Simulation summary

r²SCAN+SOC run on Y5PtS4(100) surface (No. 139), 7.8 Å thick layer (remark: doubtful: it includes the strain energy of another functional's geometry) finished: specific surface energy = 1.24 J m⁻²
DFT-r2SCAN run on Sc3SiTe2 (No. 12) finished: mean atomic volume = 23.9 Å^3/atom
DFT-r2SCAN run on CaMgPd2Ga2 (No. 164), Cu replacing Pd, 1/12 substitution finished: density of electronic states g(E) within roughly 0.4 eV on either side of the Fermi level = 0.399 states/eV per atom
DFT-HSE06 run on Ti6Bi2N (No. 164) finished: theoretical E_gap = 0.00 eV
DFT-PBEsol run on YCuZnAl2 (No. 107) (remark: doubtful: the average over energy may be far from the value at the Fermi level itself, and can even change the other way) finished: density of electronic states g(E) within roughly 0.4 eV on either side of the Fermi level = 0.396 states/eV per atom
DFT-r2SCAN run on Cd2Zn4S5Se (No. 8) finished: lattice parameter a = 6.808 Å, b-axis lattice constant = 3.931 Å, unit cell dimension c = 19.77 Å
DFT-r2SCAN run on Al3NP2 (No. 156) finished: theoretical largest energy gap near the Fermi level = 0.597 eV, theoretical occupied-unoccupied gap = 0.597 eV
r²SCAN+rVV10 run on Mg2Ti4CN (No. 164), P replacing C, 1/4 substitution finished: density of electronic states g(E) within roughly 0.4 eV on either side of the Fermi level = 0.622 states/eV per atom